- V8N (P4_2/mnm, #136), (100) surface plane, 17.2 Å slab: HSE06 computed E_gap 0.00 eV
- Zr3Cr2N5 (C2/m, #12), (100) surface plane, 17.5 Å slab: HSE06 computed E_gap 0.00 eV